Calculated properties

When gaseous SbH2(SMe) (name: dihydrido(methanethiolato)antimony) is calculated with G0W0@ωB97X-D3(BJ)//ωB97X-D3(BJ), the binding energy of occupied level 1 (counted from the highest, with levels of like energy grouped) is 9.1 eV.
We ran G0W0@ωB97X-D3(BJ)//ωB97X-D3(BJ) on gaseous SiHI (name: iodosilylene) and found that its binding energy of occupied level 1 (counted from the highest, with levels of like energy grouped) is 9.1 eV, its binding energy of occupied level 2 (counted from the highest, with levels of like energy grouped) is 10.4 eV, its binding energy of occupied level 3 (counted from the highest, with levels of like energy grouped) is 12.1 eV and its binding energy of occupied level 4 (counted from the highest, with levels of like energy grouped) is 16.5 eV.